Simulation summary

At the r2SCAN meta-GGA level, La₃Pd₄Cu₄ (Immm, no. 71) shows a width of hyperbolic range of 0.00 eV and a mean interband ε2 from 800 to 2500 nm of 36.
According to r2SCAN meta-GGA, ZnSi₂P₃ (Imm2, no. 44) has a width of hyperbolic range of 1.42 eV and a mean interband ε2 from 800 to 2500 nm of 0.95.
At the r2SCAN meta-GGA level, HoCuIn (P-62m) shows a width of hyperbolic range of 0.00 eV and a mean interband ε2 from 800 to 2500 nm of 34.
At the r2SCAN meta-GGA level, NiPdPt2 (P4/mmm) shows a width of hyperbolic range of 0.00 eV and a mean interband ε2 from 800 to 2500 nm of 56.
According to r2SCAN meta-GGA, RhCuZn₃ (Cmcm, no. 63) has a width of hyperbolic range of 0.00 eV and a mean interband ε2 from 800 to 2500 nm of 46.
According to r2SCAN meta-GGA, Ba3In2 (C2/c) has a width of hyperbolic range of 0.00 eV and a mean interband ε2 from 800 to 2500 nm of 27.
At the r2SCAN meta-GGA level, Th2Zn17-type Dy₂Zn₁₇ shows a width of hyperbolic range of 0.00 eV and a mean interband ε2 from 800 to 2500 nm of 48.
At the r2SCAN meta-GGA level, YHf₂Ir₃ (P4/mmm, no. 123) shows a width of hyperbolic range of 0.00 eV and a mean interband ε2 from 800 to 2500 nm of 36.
According to r2SCAN meta-GGA, Sr₂Ni₄BiSb₃ (P4̄m2, no. 115) has a width of hyperbolic range of 0.00 eV and a mean interband ε2 from 800 to 2500 nm of 29.
At the r2SCAN meta-GGA level, EuAg (Pnma, no. 62) shows a width of hyperbolic range of 0.00 eV and a mean interband ε2 from 800 to 2500 nm of 33.
According to r2SCAN meta-GGA, CaPdPtGa5 (Imm2) has a width of hyperbolic range of 0.00 eV and a mean interband ε2 from 800 to 2500 nm of 39.
At the r2SCAN meta-GGA level, CaCu₆Ga₁₂ (R3̄m, no. 166) shows a width of hyperbolic range of 0.00 eV and a mean interband ε2 from 800 to 2500 nm of 91.
According to r2SCAN meta-GGA, VRh₈Ga₂ (C2/m, no. 12) has a width of hyperbolic range of 0.00 eV and a mean interband ε2 from 800 to 2500 nm of 90.
At the r2SCAN meta-GGA level, La₂CuAu₃Ga₄ (P4̄m2, no. 115) shows a width of hyperbolic range of 0.00 eV and a mean interband ε2 from 800 to 2500 nm of 31.
At the r2SCAN meta-GGA level, Ca4ScPd5 (P4/mmm) shows a width of hyperbolic range of 0.00 eV and a mean interband ε2 from 800 to 2500 nm of 39.
At the r2SCAN meta-GGA level, MgCu₈In₃ (P3m1, no. 156) shows a width of hyperbolic range of 0.00 eV and a mean interband ε2 from 800 to 2500 nm of 62.
At the r2SCAN+rVV10 level, SrLa₂Bi₉ (P4/mmm, no. 123) shows a width of hyperbolic range of 0.00 eV and a mean interband ε2 from 800 to 2500 nm of 42.
At the r2SCAN meta-GGA level, Ta₁₃Nb₃ (Amm2, no. 38) shows a width of hyperbolic range of 0.00 eV and a mean interband ε2 from 800 to 2500 nm of 8.5.
At the r2SCAN meta-GGA level, ScMgIrPd (P4mm, no. 99) shows a width of hyperbolic range of 0.00 eV and a mean interband ε2 from 800 to 2500 nm of 61.
According to r2SCAN meta-GGA, Sr₂MgCu₃Ge₄ (P4̄m2, no. 115) has a width of hyperbolic range of 0.00 eV and a mean interband ε2 from 800 to 2500 nm of 29.
According to r2SCAN meta-GGA, Ni₃Zn₂Ge (P3̄m1, no. 164) has a width of hyperbolic range of 0.00 eV and a mean interband ε2 from 800 to 2500 nm of 12.
According to r2SCAN meta-GGA, ScMgZrCu (P4mm, no. 99) has a width of hyperbolic range of 0.00 eV and a mean interband ε2 from 800 to 2500 nm of 39.
At the r2SCAN meta-GGA level, Sr₂MgAu₄Si₃ (P4̄m2, no. 115) shows a width of hyperbolic range of 0.00 eV and a mean interband ε2 from 800 to 2500 nm of 21.
At the r2SCAN meta-GGA level, Ni₈GaAs₂ (C2/m, no. 12) shows a width of hyperbolic range of 0.00 eV and a mean interband ε2 from 800 to 2500 nm of 41.